Simulation summary

## ZrCoNiSn [F-43m]
DFT-r2SCAN results
mean Bader effective charge QB of Zr: 1.45 e
mean Bader effective charge QB of Co: -0.58 e
mean Bader effective charge QB of Ni: -0.71 e
mean Bader effective charge QB of Sn: -0.16 e

## CsLiAc2O4 [Cmcm, no. 63]
DFT-r2SCAN results
mean Bader effective charge QB of Cs: 0.79 e
mean Bader effective charge QB of Li: 0.88 e
mean Bader effective charge QB of Ac: 2.17 e
mean Bader effective charge QB of O: -1.50 e

## NaLi2AsSe4 [I-42m, no. 121]
r2SCAN+rVV10 results
mean Bader effective charge QB of Na: 0.88 e
mean Bader effective charge QB of Li: 0.88 e
mean Bader effective charge QB of As: 0.68 e
mean Bader effective charge QB of Se: -0.83 e

## PtCu2Au2 [Cmmm, no. 65]
DFT-r2SCAN results
mean Bader effective charge QB of Pt: -0.45 e
mean Bader effective charge QB of Cu: 0.40 e
mean Bader effective charge QB of Au: -0.17 e